Calculated properties

C20H28Se4 [P-1]
functional: rVV10
directional harmonic mean hole mass ⟨1/m_h*⟩⁻¹: 1.159 m₀

InSiO3 [P-31m], -2% uniaxial strain parallel to [1-100]
functional: r²SCAN
average volume per atom: 13.4 Å³/atom